DFT results

Within r2SCAN, the Ir-In compound IrIn2 (Fddd, orthorhombic) is found to have a magnetization M of 0.0 μ_B/atom.
Within PBE, As2Ba2Cd2Se (R-3m, rhombohedral) is found to have a magnetization M of 0.0 μ_B/atom.
Within HSE06, SrCdO2 (Cmmm) is found to have a magnetization M of 0.0 μ_B/atom.
Within r2SCAN, YScO3 (R-3) is found to have a magnetization M of 0.0 μ_B/atom.